DFT results

Calculations on InGaS2 [P-6m2] with PBE+D3(BJ) yield an atomic volume of 23.9 Å^3/atom. Calculations on Ga2AlBAs4 [Pm] (+1.5% uniaxial strain along [100]) with GGA-PBE yield a maximum first-shell Al–neighbour separation r_max of 2.479 Å and a mean transverse strain ε_trans of -0.435 %. Calculations on In3GaO6 [R3] (+2.4% biaxial strain in the (0001) plane, other dimensions held) with HSEsol yield a calculated bandgap energy of 2.17 eV. Calculations on Nb2SC MAX phase [P63/mmc] with GGA-PBEsol yield an enthalpy of formation of -0.96 eV per atom.